Calculated properties

* Rb2KFeF6 (Fm-3m): r2SCAN+U calculated density 3.61 g/cm^3, energy above the lowest-energy combination of other phases -16 meV/atom